[r2SCAN meta-GGA] Au3AgMg6Ba in Amm2, orthorhombic: volume per atom = 21.8 Å³/atom